Calculated properties

r²SCAN+rVV10 predicts that an O atom (bonded to H and C; donating an H bond to O) of intact adsorbed HCOOH on hydroxylated monoclinic HfO2(-111), with 2.3 terminal OH and 2.3 bridging OH per nm² (coverage 0.76 per nm²) (remark: at best metastable, as a reacted form is lower) has a bond length O-H of 1.02 Å, a bond length O-C of 1.29 Å, a hydrogen-bond length from H to its acceptor (donated to O) of 1.61 Å and a height above the adsorbate-free surface's top heavy atom of 1.2 Å.
r²SCAN+rVV10 predicts that an O atom (in C6H20GeHfN3O3; bonded to H and Ge; donating an H bond to N; one of 2 alike) of the adsorbed product of the step Ge-O-H* + Hf(NMe2)4 → Ge-O-Hf(NMe2)3* + HNMe2 (earlier: GeCl4 binds at O-H and loses Cl as HCl, then H2O replaces the grafted group's Cl with OH, releasing HCl (three times)) on SiO2(101) (α-cristobalite, single SiOH: 4.9 nm⁻²) (surface coverage 0.61 nm⁻²) (remark: the product may have lower forms) has a bond length O-H of 0.99 Å, a bond length O-Ge of 1.74 Å, a hydrogen-bond length from H to its acceptor (donated to N) of 1.96 Å and a height above the adsorbate-free surface's top heavy atom of 2.7 Å.
r²SCAN+rVV10 predicts that a surface O atom (bonded to H and 2 Al; donating an H bond to O; 2.5 Å below the adsorbate-free surface's top heavy atom) beside intact adsorbed WOCl4 on amorphous Al2O3 with 7.2 OH per nm² (coverage 0.90 per nm²) (remark: one small patch, and a learned potential made the glass; the surface is metastable, as it has a lower form; a bond of the surface opens) has a bond length O-H of 1.01 Å, a shortest bond length O-Al of 1.78 Å, a longest bond length O-Al of 1.79 Å and a hydrogen-bond length from H to its acceptor (donated to O) of 1.65 Å.